Task: estimate the DFT (PBEsol) result for Be4SeO7 (F-43m).
Answer: V/N 8.5 A^3/atom

Q: What does PET-MAD-S 1.6 (machine-learned potential) give for Hg2Zn3Se2Te3 (R3m)?
A: The bulk modulus B is 47 GPa.

Q: What does TPSS give for tetragonal Mn2La4Ca2ON (I4/mmm)?
A: The DOS within ~0.2 eV of EF is 1.043 states/eV per atom, the spin polarization near EF is -21.87 % and the max. atomic spin moment ms is 4.030 μB.

Q: What does PET-MAD-S 1.6 (machine-learned potential) give for tetragonal ZnFr2F5 (P4/mmm) (+2% [110] uniaxial strain, lateral dimensions fixed)?
A: The lowest zone-centre optic mode frequency (negative when imaginary) is 36.47 cm^-1.

Q: What does hybrid DFT (HSE06) give for Pd2Cu3 (C2/m)?
A: The calculated electronic band gap is 0.00 eV.

Q: What does PET-OMat-S (machine-learned potential) give for trigonal V2PbSrO8 (P-3)?
A: The V/N is 16.9 A^3/atom.

Task: estimate the DFT (PBEsol) result for orthorhombic SiGe (Fmmm) (pressure: 2 GPa).
Answer: lowest zone-centre optic mode frequency (negative when imaginary) 96.87 cm^-1

Q: What does DFT (r2SCAN) give for LaCuP (I41md)?
A: The room-temperature resistivity is 85.0 μΩ·cm.

Q: What does HSE06+BSE give for cubic InCuC4N4 (P-43m)?
A: The electron–hole binding energy of the lowest direct excitonic state is 1.757 eV, the energy of the lowest optically active exciton is 3.078 eV and the refractive index n at 589 nm with electron-hole interaction is 1.857.

Task: estimate the PET-OMat-S (machine-learned potential) result for orthorhombic Cd2MgS3 (Immm) (under +1.5% shear between [010] and [001]).
Answer: mean phonon thermal conductivity κph at a temperature of 300 K 1.877 W m⁻¹ K⁻¹ and directionally averaged lattice thermal conductivity at 300 K without isotope scattering 1.882 W m⁻¹ K⁻¹

Q: What does DFT (PBEsol) give for Cd2Be2SSe3 (Amm2)?
A: The me* is 0.16 m_0.

Q: What does rev-vdW-DF2 give for tetragonal Zn3ZrTi2 (P4/mmm) (lattice fixed to that of Ti2NbZn3)?
A: The DOS within ~0.2 eV of EF is 0.930 states/eV per atom.